Simulation summary

crystal & symmetry & system & functional & remark & log₁₀ cv for 50% He trapping at 100 °C (cv in vacancies per host atom) & log₁₀ cv for 50% He trapping at 400 °C (cv in vacancies per host atom) & log₁₀ cv for 50% He trapping at 800 °C (cv in vacancies per host atom) \\
\hline
nickel monosilicide & Pnma & He bound to the Si vacancy & DFT-r2SCAN & not checked against measurements & -35.2 & -19.9 & -12.8 \\
tantalum mononitride & P-6m2 & He bound to the N vacancy & DFT-r2SCAN & not checked against measurements & -22.5 & -13.1 & -8.8 \\
titanium mononitride & Fm-3m & He bound to the Ti vacancy & PBEsol on rescaled r²SCAN geometries & not checked against measurements & -53.9 & -30.0 & -18.9 \\